Within HSE06 on r2SCAN geometries, a Ga atom (bonded to 5 O; to 4 O without the defect; 3.83 Å from the defect) at an O vacancy (charge +2; the missing O was bonded to 2 Ga and 1 Zn; nearest metals Zn at 1.8 Å, Ga at 2.2 Å, Ga at 2.3 Å, Zn at 2.9 Å and Zn at 3.4 Å) in am-InGaZnO4 (remark: such values missed their lab check; a learned potential made the glass; the sign means little, as η is near 1) is found to have a quadrupole coupling C_Q of ⁷¹Ga of 17.4 MHz.